Simulation summary

Calculations on Pb₂BiTaO₆ [P4/mmm] with DFT (PBE) (remark: doubtful: it includes the strain energy of another functional's geometry) yield a formation energy from the elements of -1.51 eV/atom.